First-principles data

1. bare wz-ZnO(10-10) surface, reaction SiCl3* → SiCl2* + Cl* (further dissociation; following Si2Cl6 → SiCl3* + SiCl3*; the grafted Si is bonded to one O of the surface; SiCl3 = trichlorosilyl), in-plane supercell area 1.34 nm²: transition-state theory on r²SCAN+rVV10 (remark: not checked against measurements) log10 of the rate constant of crossing the barrier in s⁻¹ (100 °C) 6.5, log10 of the rate constant of crossing the barrier in s⁻¹ (200 °C) 7.8, log10 of the rate constant of crossing the barrier in s⁻¹ (300 °C) 8.6, log10 of the rate constant of crossing the barrier in s⁻¹ (400 °C) 9.2
2. amorphous Si3N4 with 4.3 NH2 and 4.3 NH per nm², reaction NH2* + H2S → SH* + NH3 (surface group's replacement), A<sub>cell</sub> = 1.16 nm²: transition-state theory on rev-vdW-DF2//r²SCAN+rVV10 (remark: not checked against measurements; a higher saddle may lie on the way; its edge-sharing tetrahedra may be unusually reactive; one patch of a glass that a learned potential made) log10 of the rate constant of crossing the barrier in s⁻¹ (from the adsorbed state, 300 °C) 3.2, log10 of the rate constant of crossing the barrier in s⁻¹ (from the adsorbed state, 400 °C) 4.4
3. otherwise clean Si0.5Ge0.5(001)-2×1, strained to the lattice of Si (−2.0%), reaction SbH* → Sb* + H* (decomposition of an adsorbed fragment; the group's H moves to a surface Si atom that is two bonds from its site) bridging the two atoms of one dimer (Si and Si), 2.36 nm² cell: transition-state theory on RPBE//r²SCAN+rVV10 (remark: r2SCAN+rVV10 missed its lab check on barriers; one random arrangement of the alloy) log10 of the rate constant of crossing the barrier in s⁻¹ (400 °C) 10.6, log10 of the rate constant of crossing the barrier in s⁻¹ (600 °C) 11.0, log10 of the rate constant of crossing the barrier in s⁻¹ (800 °C) 11.4, log10 of the rate constant of crossing the barrier in s⁻¹ (1000 °C) 11.6
4. (101) face of α-cristobalite (SiO<sub>2</sub>) bearing 4.9 single silanols (≡Si–OH) per square nanometre, reaction La-O-H* + SiH(NMe2)3 → La-O-SiH(NMe2)2* + HNMe2 (next cycle's ligand exchange; following O-H* + LaCp3 → O-La(C5H5)2* + CpH and then O-La(C5H5)2* + H2O → O-La(C5H5)(OH)* + CpH and then O-La(C5H5)(OH)* + H2O → O-La(OH)2* + CpH; the grafted La is bonded to two O and two OH of the surface), A<sub>cell</sub> = 1.63 nm²: transition-state theory on r²SCAN+rVV10 (remark: this method missed its lab check on barriers; a higher saddle may lie on the way; the reference surface relaxed to a lower form; the starting fragment isn't quite the equation's) log10 of the rate constant of crossing the barrier in s⁻¹ (from the adsorbed state, 100 °C) 5.1, log10 of the rate constant of crossing the barrier in s⁻¹ (from the adsorbed state, 200 °C) 6.7, log10 of the rate constant of crossing the barrier in s⁻¹ (from the adsorbed state, 300 °C) 7.7, log10 of the rate constant of crossing the barrier in s⁻¹ (from the adsorbed state, 400 °C) 8.5